{"formula": "WMoSiGe3", "sg": "Amm2", "case": "neutral tungsten-on-molybdenum antisite defect, 36 atoms per supercell, pure elements as reference", "xc": "PET-OMAD-S (machine-learned potential)", "formation energy [eV]": 0.60}
{"formula": "niobium nitride Nb3N2", "sg": "R-3c", "case": "neutral vacancy on the niobium sublattice, Nb-rich environment, 40 atoms per supercell", "xc": "OFR2", "remark": "doubtful: it includes the strain energy of another functional's geometry", "formation energy [eV]": 2.23}